First-principles data

tetragonal AlFe<sub>2</sub>Si in P4/mmm was studied in r2SCAN, where its average Bader volume per Fe atom equals 14.0 Å3, its average Bader volume per Al atom equals 4.7 Å3 and its average Bader volume per Si atom equals 10.3 Å3.